DFT results

r²SCAN+rVV10 predicts that the lithium cerium nitride Li2CeN2 in P-3m1 has a density of 5.06 g/cm³, a signed distance to the hull of all other phases (positive above) of -121 meV per atom and an atomisation energy per atom of 4.59 eV/atom.